formula	symmetry	method	calculated Eg (direct) [eV]	calculated fundamental gap including spin–orbit effects [eV]
Y₃AlO₆	Cmc2₁	HSE06	6.22	6.07